1. an adlayer of atomic B on Co(0001), 0.85 nm² cell: rev-vdW-DF2 (remark: not checked against measurements; the surface itself rearranges) ΔEf per adsorbate at 23.5 nm^-2 vs. BH3(g) and H2(g), mean -1.14 eV
2. adlayer of RuCp on Ru/Si-terminated CsCl-type RuSi(110), 1.7 nm² cell: RPBE//rev-vdW-DF2 (remark: not checked against measurements) E_f per adsorbate at 0.6 nm⁻² (average, referenced to Ru(s), CH4(g) and H2(g)) 6.53 eV, E_f per adsorbate at 1.2 nm⁻² (average, referenced to Ru(s), CH4(g) and H2(g)) 6.61 eV, E_f per adsorbate at 1.8 nm⁻² (average, referenced to Ru(s), CH4(g) and H2(g)) 6.66 eV, E_f per adsorbate at 2.4 nm⁻² (average, referenced to Ru(s), CH4(g) and H2(g)) 6.74 eV, E_f per adsorbate at 2.9 nm⁻² (average, referenced to Ru(s), CH4(g) and H2(g)) 6.93 eV, E_f per adsorbate at 3.5 nm⁻² (average, referenced to Ru(s), CH4(g) and H2(g)) 7.19 eV
3. an adlayer of C2H5 on Ni(111), 0.85 nm² cell: RPBE//rev-vdW-DF2 (remark: not checked against measurements) ΔEf per adsorbate at 8.3 nm^-2 vs. CH4(g) and H2(g), mean 2.67 eV
4. an adlayer of Me-amd on Rh(111), 1.57 nm² cell, Me-amd: N,N'-dimethylacetamidinate: rev-vdW-DF2 (remark: not checked against measurements) ΔEf per adsorbate at θ = 0.6 nm⁻² (ref. CH4(g), NH3(g), H2(g)) 2.91 eV, ΔEf per adsorbate at θ = 1.3 nm⁻² (ref. CH4(g), NH3(g), H2(g)) 2.96 eV, ΔEf per adsorbate at θ = 1.9 nm⁻² (ref. CH4(g), NH3(g), H2(g)) 3.00 eV, ΔEf per adsorbate at θ = 2.5 nm⁻² (ref. CH4(g), NH3(g), H2(g)) 3.02 eV, ΔEf per adsorbate at θ = 3.2 nm⁻² (ref. CH4(g), NH3(g), H2(g)) 3.17 eV, ΔEf per adsorbate at θ = 3.8 nm⁻² (ref. CH4(g), NH3(g), H2(g)) 3.42 eV
5. adlayer of Cp on Si-terminated ZrSi2(021) (axes c < a < b), 1.53 nm² cell: r2SCAN+rVV10//rev-vdW-DF2 (remark: not checked against measurements) ΔEf per adsorbate at 0.7 nm^-2 vs. CH4(g) and H2(g), mean 5.70 eV, ΔEf per adsorbate at 1.3 nm^-2 vs. CH4(g) and H2(g), mean 5.72 eV, ΔEf per adsorbate at 2.0 nm^-2 vs. CH4(g) and H2(g), mean 5.83 eV, ΔEf per adsorbate at 2.6 nm^-2 vs. CH4(g) and H2(g), mean 6.04 eV, ΔEf per adsorbate at 3.3 nm^-2 vs. CH4(g) and H2(g), mean 6.18 eV, ΔEf per adsorbate at 3.9 nm^-2 vs. CH4(g) and H2(g), mean 6.27 eV
6. C adlayer on the Si-terminated t-WSi2(112) surface, 1.24 nm² cell: optB88-vdW//rev-vdW-DF2 (remark: not checked against measurements; the surface itself rearranges) ΔEf per adsorbate at 2.4 nm^-2 vs. CH4(g) and H2(g), mean 2.04 eV, ΔEf per adsorbate at 8.0 nm^-2 vs. CH4(g) and H2(g), mean 2.08 eV, ΔEf per adsorbate at 8.8 nm^-2 vs. CH4(g) and H2(g), mean 2.14 eV, ΔEf per adsorbate at 9.6 nm^-2 vs. CH4(g) and H2(g), mean 2.37 eV
7. OH-covered Si-terminated TiSi(210) surface (cell axes b < c < a), 0.97 nm² cell: RPBE//rev-vdW-DF2 (remark: not checked against measurements; at best metastable in rev-vdW-DF2) ΔEf per adsorbate at 8.2 nm^-2 vs. H2O(g) and H2(g), mean -0.45 eV, ΔEf per adsorbate at 10.3 nm^-2 vs. H2O(g) and H2(g), mean -0.38 eV
8. molybdenum (110) surface with adsorbed (CH3)3CN, 1.75 nm² cell: RPBE//rev-vdW-DF2 (remark: not checked against measurements) ΔEf per adsorbate at θ = 4.0 nm⁻² (ref. CH4(g), NH3(g), H2(g)) 3.63 eV
9. adlayer of MoCp on Mo/Si-terminated tetragonal MoSi2(110), 1.25 nm² cell: optB88-vdW//rev-vdW-DF2 (remark: not checked against measurements) E_f per adsorbate at 0.8 nm⁻² (average, referenced to Mo(s), CH4(g) and H2(g)) 4.93 eV, E_f per adsorbate at 2.4 nm⁻² (average, referenced to Mo(s), CH4(g) and H2(g)) 4.63 eV, E_f per adsorbate at 4.8 nm⁻² (average, referenced to Mo(s), CH4(g) and H2(g)) 5.67 eV, E_f per adsorbate at 5.6 nm⁻² (average, referenced to Mo(s), CH4(g) and H2(g)) 6.06 eV
10. layer of adsorbed SiCl on Si-terminated C49 TiSi2(021) (lattice parameters a < c < b), 1.36 nm² cell: optB88-vdW//rev-vdW-DF2 (remark: not checked against measurements; the surface itself rearranges) ΔEf per adsorbate at θ = 5.2 nm⁻² (ref. SiH4(g), HCl(g), H2(g)) -1.30 eV, ΔEf per adsorbate at θ = 8.1 nm⁻² (ref. SiH4(g), HCl(g), H2(g)) -1.18 eV
11. platinum (111) surface with adsorbed SiF, 1.29 nm² cell: rev-vdW-DF2 (remark: the surface itself rearranges) ΔEf per adsorbate at θ = 7.0 nm⁻² (ref. HF(g), SiH4(g), H2(g)) -3.23 eV
12. overlayer of CN on Al-terminated RuAl(100), 1.07 nm² cell: r2SCAN+rVV10//rev-vdW-DF2 (remark: not checked against measurements; the surface itself rearranges) ΔEf per adsorbate at θ = 9.3 nm⁻² (ref. CH4(g), NH3(g), H2(g)) 2.68 eV
13. ruthenium (10-11) surface with adsorbed CH3O, 0.93 nm² cell: optB88-vdW//rev-vdW-DF2 (remark: the surface itself rearranges) ΔEf per adsorbate at θ = 13.0 nm⁻² (ref. CH4(g), H2O(g), H2(g)) 1.27 eV
14. N(CH3)2 on CoAl(110) with mixed Al/Co termination, 0.91 nm² cell: RPBE//rev-vdW-DF2 (remark: not checked against measurements; the program warned about an electronic state) ΔEf per adsorbate at θ = 5.5 nm⁻² (ref. CH4(g), NH3(g), H2(g)) 3.24 eV
15. layer of C adatoms on the Si-terminated (111) surface of CoSi2, 1.12 nm² cell: r2SCAN+rVV10//rev-vdW-DF2 (remark: not checked against measurements; the surface itself rearranges; lies above a mixture of thinner and denser layers in rev-vdW-DF2) ΔEf per adsorbate at 3.6 nm^-2 vs. CH4(g) and H2(g), mean 2.85 eV, ΔEf per adsorbate at 5.4 nm^-2 vs. CH4(g) and H2(g), mean 2.87 eV, ΔEf per adsorbate at 8.1 nm^-2 vs. CH4(g) and H2(g), mean 2.78 eV
16. iridium (111) surface with adsorbed CN, 1.03 nm² cell: optB88-vdW//rev-vdW-DF2 ΔEf per adsorbate at θ = 1.0 nm⁻² (ref. CH4(g), NH3(g), H2(g)) 2.37 eV, ΔEf per adsorbate at θ = 1.9 nm⁻² (ref. CH4(g), NH3(g), H2(g)) 2.37 eV, ΔEf per adsorbate at θ = 3.9 nm⁻² (ref. CH4(g), NH3(g), H2(g)) 2.41 eV, ΔEf per adsorbate at θ = 5.8 nm⁻² (ref. CH4(g), NH3(g), H2(g)) 2.46 eV, ΔEf per adsorbate at θ = 6.8 nm⁻² (ref. CH4(g), NH3(g), H2(g)) 2.51 eV, ΔEf per adsorbate at θ = 7.8 nm⁻² (ref. CH4(g), NH3(g), H2(g)) 2.59 eV
17. an adlayer of atomic N on Sc/Si-terminated ScSi(010) (axes c < a < b), 1.16 nm² cell: rev-vdW-DF2 (remark: not checked against measurements; the surface itself rearranges; the thin slab's top layer has slid) mean energy of formation per adsorbate from N2(g) at 13.8 per nm² -1.43 eV
18. an adlayer of NiCp on Si-terminated NiSi2(111), 1.15 nm² cell: r2SCAN+rVV10//rev-vdW-DF2 (remark: not checked against measurements; lies above a mixture of thinner and denser layers in rev-vdW-DF2) E_f per adsorbate at 4.3 nm⁻² (average, referenced to Ni(s), CH4(g) and H2(g)) 6.30 eV
19. overlayer of SiH3 on Si-terminated Mo5Si3(110), 1.01 nm² cell: r2SCAN+rVV10//rev-vdW-DF2 (remark: not checked against measurements; at best metastable in rev-vdW-DF2; a forced packing, past saturation) ΔEf per adsorbate at 9.9 nm^-2 vs. SiH4(g) and H2(g), mean -0.06 eV
20. an adlayer of atomic Al on Al-terminated γ-TiAl(110), 1.37 nm² cell: RPBE//rev-vdW-DF2 (remark: not checked against measurements) adsorbate formation energy averaged over the layer, 0.7 nm⁻², taking Al(s) as the zero of energy for Al 0.30 eV, adsorbate formation energy averaged over the layer, 8.8 nm⁻², taking Al(s) as the zero of energy for Al -0.11 eV, adsorbate formation energy averaged over the layer, 11.0 nm⁻², taking Al(s) as the zero of energy for Al -0.10 eV, adsorbate formation energy averaged over the layer, 17.5 nm⁻², taking Al(s) as the zero of energy for Al -0.10 eV
21. atomic F overlayer on the Si-Ti co-terminated (0001) face of Ti5Si3, 1.44 nm² cell: r2SCAN+rVV10//rev-vdW-DF2 (remark: not checked against measurements; the surface itself rearranges; lies above a mixture of thinner and denser layers in rev-vdW-DF2; run without spin, with rev-vdW-DF2's change with spin added; the program warned about an electronic state) mean energy of formation per adsorbate from F2(g) at 12.5 per nm² -4.24 eV
22. an adlayer of N(CH3)2 on Al/Ni-terminated NiAl(110), 0.94 nm² cell: rev-vdW-DF2 (remark: not checked against measurements; the surface itself rearranges; at best metastable in rev-vdW-DF2; a forced packing, past saturation) ΔEf per adsorbate at θ = 7.5 nm⁻² (ref. CH4(g), NH3(g), H2(g)) 2.92 eV
23. overlayer of CH on Si-terminated TaSi2(10-12), 1.53 nm² cell: r2SCAN+rVV10//rev-vdW-DF2 (remark: not checked against measurements; the surface itself rearranges) ΔEf per adsorbate at 7.9 nm^-2 vs. CH4(g) and H2(g), mean 1.25 eV, ΔEf per adsorbate at 9.8 nm^-2 vs. CH4(g) and H2(g), mean 1.38 eV, ΔEf per adsorbate at 10.5 nm^-2 vs. CH4(g) and H2(g), mean 1.41 eV
24. layer of F adatoms on the N-terminated ε-TaN(10-11) surface, 1.12 nm² cell: r2SCAN+rVV10//rev-vdW-DF2 (remark: not checked against measurements) mean energy of formation per adsorbate from F2(g) at 0.9 per nm² -5.37 eV, mean energy of formation per adsorbate from F2(g) at 3.6 per nm² -5.36 eV, mean energy of formation per adsorbate from F2(g) at 7.1 per nm² -5.05 eV, mean energy of formation per adsorbate from F2(g) at 10.7 per nm² -4.79 eV, mean energy of formation per adsorbate from F2(g) at 12.5 per nm² -4.55 eV